HISS+SOC run on monoclinic In3GaSeS3 (Pm), -1% (001) biaxial strain finished: calculated E_g = 3.00 eV
r²SCAN+SOC run on orthorhombic NbInSn (Cmcm) finished: E_f = -0.02 eV/atom
DFT-PBEsol run on tetragonal Ba2TaSnO6 (P4/mmm), pressure: 8 GPa (remark: without LO-TO splitting) finished: maximum zone-center phonon frequency (no LO-TO splitting) = 652 1/cm
DFT-r2SCAN run on rhombohedral Ca2GaIO6 (R3) finished: E_f = -1.94 eV/atom
HISS+SOC run on triclinic CsSiS3 (P-1) (remark: doubtful: the cell's symmetry or starting geometry may have kept it from a lower structure) finished: calculated E_g = 3.86 eV
PBEsol on HSE06 bands + spin-orbit coupling run on CsNaMg2P2 (P4mm) finished: 300 K electron mobility averaged over x, y and z = 175.1 cm²/(V s), μ_e,ab (300 K) = 188.8 cm²/(V s), electron mobility parallel to c at 300 K = 147.5 cm²/(V s), isotropically averaged hole mobility (T = 300 K) = 12.47 cm²/(V s), hole mobility perpendicular to the c axis at 300 K = 16.36 cm²/(V s), c-axis μ_p at 300 K = 4.692 cm²/(V s)
DFT-r2SCAN run on Cu2GeSSe2 (Cmc21), +1.2% biaxial strain in the (010) plane finished: average volume per atom = 20.7 Å³/atom
DFT-HSE06 run on trigonal RbLiZnF6 (P312) finished: DOS within ~0.2 eV of E_F = 0.854 states/eV per atom
DFT-HSE06 run on tetragonal HfTiWSn (P4mm) finished: DOS within ~0.2 eV of E_F = 0.382 states/eV per atom, average Fermi velocity = 4.080 10⁵ m/s
EAM (force field) run on hexagonal TiCu2 (P6/mmm) finished: average volume per atom = 14.0 Å³/atom
LDA (VWN) run on orthorhombic Pt2RhZn (Pmm2) finished: DOS within ~0.2 eV of E_F = 1.282 states/eV per atom, average Fermi velocity = 2.474 10⁵ m/s
PET-OMat-S (machine-learned potential) run on tetragonal VNb3C2N2 (P4/mmm) (remark: without LO-TO splitting) finished: maximum zone-center phonon frequency (no LO-TO splitting) = 585 1/cm
DFT-PBEsol run on rhombohedral BaTaP2 (R-3m) finished: C13 = 69.89 GPa, C33 = 178.5 GPa, C44 = 82.82 GPa, Poisson's ratio (Voigt–Reuss–Hill average) = 0.261, polycrystalline longitudinal elastic wave velocity v_l = 4.717 km s⁻¹, aggregate shear-wave velocity V_S = 2.683 km s⁻¹
optB86b-vdW run on YZn2AlSi (Imm2) finished: average volume per atom = 17.6 Å³/atom
DFT-r2SCAN run on tetragonal VNi2Ga (P4/mmm) finished: basal-plane ρ_e-ph at 300 K = 23.94 μΩ-cm, phonon-limited resistivity along the c axis at 300 K = 18.23 μΩ-cm, dimensionless electron–phonon coupling λ_el-ph = 0.610, 300 K electron mean free path = 4.442 nm
DFT-PBEsol run on W3V (Cmcm) (remark: without LO-TO splitting) finished: maximum zone-center phonon frequency (no LO-TO splitting) = 311 1/cm
r²SCAN+D4 run on cubic LaO (I-43m) finished: calculated E_g = 0.00 eV; vs measured: LaO (NaCl type, Fm-3m): band gap = 0 eV (metallic, no gap)
DFT-PBEsol run on triclinic RbAsH (P-1) (remark: doubtful: it relaxed to a cell whose proportions differ from the given one's by over 8%) finished: calculated E_g = 0.14 eV
HSE12 run on HfTaCd (P4/nmm) finished: DOS within ~0.2 eV of E_F = 0.399 states/eV per atom
DFT-HSE06 run on tetragonal BaSnN2 (P4/nmm) finished: E_f = -0.18 eV/atom
DFT-PBEsol run on tetragonal HgSc2Se4 (P-42m) finished: compression modulus = 26 GPa
TASK run on tetragonal Sn4PbSe5 (I4/m) finished: calculated E_g = 0.00 eV
PET-MAD-S 1.6 (machine-learned potential) run on monoclinic Mg3Zn3S2Te4 (Cm) finished: VRH shear modulus G = 20.10 GPa, Young's modulus E in the Hill approximation = 52.68 GPa, Poisson's ratio (Voigt–Reuss–Hill average) = 0.311, polycrystalline longitudinal elastic wave velocity v_l = 4.142 km s⁻¹, aggregate shear-wave velocity V_S = 2.171 km s⁻¹, Θ_D (elastic) = 239.9 K
DFT-PBEsol run on trigonal CdHg2Zn3S6 (P3m1) (remark: without LO-TO splitting) finished: maximum zone-center phonon frequency (no LO-TO splitting) = 336 1/cm
DFT-PBEsol run on monoclinic In3GaP2As2 (Cm) finished: E_f = -0.22 eV/atom
optB88-vdW run on orthorhombic HfGe (Cmcm) finished: DOS within ~0.2 eV of E_F = 0.407 states/eV per atom
DFT-HSE06 run on tetragonal RuTaO4 (I4_1md) finished: average volume per atom = 11.2 Å³/atom
DFT (LDA) run on monoclinic Ba2CaB2S6 (C2/m) (remark: doubtful: it includes the strain energy of another functional's geometry) finished: E_f = -1.49 eV/atom
mBEEF run on CsKNa2Te2 (P4mm) finished: calculated E_g = 2.73 eV
DFT-HSE06 run on tetragonal TaAlC2 (P4/mmm), lattice fixed to that of HfAlC2 finished: calculated E_g = 0.00 eV
WC run on trigonal RbKAu2Se2 (P-3m1) finished: calculated E_g = 0.00 eV
DFT-r2SCAN run on tetragonal Ni2PtCo (P4/mmm) finished: E_f = -0.10 eV/atom